Formula & Space group & Theory & Site magnetic moment (max.) [Bohr magnetons] & Saturation magnetization [T] & Spin polarization ratio at the Fermi energy (absolute value) [%] & Energy by which FM order is favored over the best competing order [meV per magnetic atom] \\
\hline
TcMn2C & Pnma & r2SCAN meta-GGA & 2.88 & 0.00 & 0.00 & -183 \\
Ag2Fe2ZrO5 & P1 & r²SCAN+U & 3.90 & 0.00 & 2 & -212 \\